Simulation summary

formula & system & theory & remark & ΔH_298 with respect to the isolated reactants [kJ/mol] \\
\hline
pre-reaction complex of the gas-phase protolysis Pt(CH$_3$O)F$_5$ + CH$_3$OH → Pt(CH$_3$O)$_2$F$_4$ + HF & total spin 1 & r2SCAN-D4//ωB97X-D3(BJ) & not checked against measurements; a species has a lower, rearranged form; strong spin-orbit coupling is left out & -80.9 \\
the reactant complex of the gas-phase abstraction ScBr3 + SiCl3 → ScBr2 + SiBrCl3 & doublet & PBE0-D3(BJ)//ωB97X-D3(BJ) & not checked against measurements & -73.0 \\
the reactant complex of the gas-phase abstraction Zn(CH3)2 + O → Zn(CH2)(CH3) + OH & triplet & ωB97M-V//ωB97X-D3(BJ) & not checked against measurements; a structure keeps a stray imaginary mode & -66.5 \\
pre-reaction complex of the gas-phase protolysis HfFI$_3$ + HF → HfF$_2$I$_2$ + HI & S = 0 & PBE0-D3(BJ)//ωB97X-D3(BJ) & not checked against measurements & -25.9 \\
complex of Sb(N(CH$_3$)$_2$)3 with NH$_2$ formed ahead of the gas-phase abstraction Sb(N(CH$_3$)$_2$)3 + NH$_2$ → Sb(CH$_3$NCH$_2$)(N(CH$_3$)$_2$)2 + NH$_3$ & doublet spin state & ωB97M-V//ωB97X-D3(BJ) & not checked against measurements & -75.4 \\
pre-reaction adduct of NiCl$_2$ and CH$_3$CH(CH$_3$)OH on the gas-phase protolysis path yielding Ni(CH$_3$CH(CH$_3$)O)Cl + HCl & total spin 1 & PBE0-D3(BJ)//ωB97X-D3(BJ) & not checked against measurements & -100.0 \\
the reactant complex of the gas-phase protolysis MoCp2Cl2 + N2H4 → Mo(NH2NH)CpCl2 + CpH & singlet & PBE0-D3(BJ)//ωB97X-D3(BJ) & not checked against measurements & -36.3 \\
pre-reaction complex of the gas-phase protolysis SiCl$_2$(OH)$_2$ + H$_2$O → SiCl(OH)$_3$ + HCl & S = 0 & PW6B95-D3(BJ)//ωB97X-D3(BJ) & not checked against measurements & -27.8 \\
reactant complex of the gas-phase abstraction Ru(Me-amd)2(CO)2 + CH3 → Ru(CH3NC(CH3)NCH2)(Me-amd)(CO)2 + CH4 & doublet; Me-amd: N,N'-dimethylacetamidinate & PW6B95-D3(BJ)//ωB97X-D3(BJ) & not checked against measurements & -5.2 \\
pre-reaction complex of the gas-phase protolysis BBr$_2$OCH$_3$ + CH$_3$OH → BBr(OCH$_3$)$_2$ + HBr & S = 0 & PBE0-D3(BJ)//ωB97X-D3(BJ) & not checked against measurements & -31.3 \\
prereaction complex for the ligand exchange TiHCl$_3$(g) + BH$_3$(g) → TiH$_2$Cl$_2$(g) + BH$_2$Cl(g) & S = 0 & PW6B95-D3(BJ)//ωB97X-D3(BJ) & not checked against measurements & -194.5 \\
an intermediate of the gas-phase oxidative addition Rh(hfac)(CO) + CH4 → RhH(hfac)(CH3)(CO) & singlet, with both the old and the new bonds; hfac: hexafluoroacetylacetonate & ωB97M-V//ωB97X-D3(BJ) & not checked against measurements & -62.9 \\
reactant complex of the gas-phase oxidative addition Rh(hfac)(CO) + SiH2Cl2 → RhH(SiHCl2)(hfac)(CO) & singlet; hfac: hexafluoroacetylacetonate & PBE0-D3(BJ)//ωB97X-D3(BJ) & not checked against measurements & -113.3 \\
pre-reaction complex of the gas-phase protolysis CoCl$_2$ + CH$_3$OH → Co(CH$_3$O)Cl + HCl & S = 3/2 & r2SCAN-D4//ωB97X-D3(BJ) & not checked against measurements & -86.1 \\
the reactant complex of the gas-phase reaction HfCpCl3 + Si(OH)(OSiH3)3 → Hf(OH)Cl3 + Si(OSiH3)3(cyclo[CHCHCHCHCH]) & singlet; second reactant: a molecular model of a lone silanol; surface modeled: silica & ωB97M-V//ωB97X-D3(BJ) & not checked against measurements & -65.2 \\
the product complex of the gas-phase protolysis GaF3 + HBr → GaBrF2 + HF & singlet & ωB97M-V//ωB97X-D3(BJ) & not checked against measurements & -94.8 \\